Simulation summary

We ran HSE on a vacancy of Zn next to interstitial H in zinc-blende ZnS (F-43m) (remark: the host may rearrange around v_Zn–H_i(+1); shallow levels aren't counted) and found that its q_max (most positive stable charge) is 1 e.